Calculated properties

- amorphous InGaZnO4 of low density (5.24 g/cm³), O atom (bonded to 1 In, 1 Ga and 1 Zn; 2.49 Å from the defect) at an O vacancy (charge 0; the missing O was bonded to 1 In, 1 Ga and 1 Zn; nearest metals Zn at 1.7 Å, In at 1.7 Å, Ga at 2.8 Å, In at 3.1 Å and Ga at 3.3 Å): r2SCAN (remark: such values missed their lab check; a learned potential made the glass) quadrupole coupling C_Q of ¹⁷O 3.49 MHz, field-gradient asymmetry η 0.24